{"compound": "(100)-oriented Si₀.₅Ge₀.₅ with a bare surface (tilted dimers, p(2×2) superstructure)", "system": "Ru atom (in O3Ru; bonded to 3 O, and to Si and 2 Ge of the surface) of reacted RuO4 (split into ORu (on Ge and Si), 2 × O (on Ge and Si) and O (on Si)), 0.82 nm⁻² coverage", "method": "r2SCAN+rVV10", "remark": "one random arrangement of the alloy; other products may be lower", "minimum Ru–O bond length [angstrom]": 2.01, "longest Ru-O bond distance [angstrom]": 2.34, "Ru–Si bond length to the surface [angstrom]": 2.23, "shortest adsorbate–surface Ru–Ge distance [angstrom]": 2.50, "longest adsorbate–surface Ru–Ge bond [angstrom]": 2.51, "height relative to the topmost heavy atom of the surface before adsorption [angstrom]": -1.0}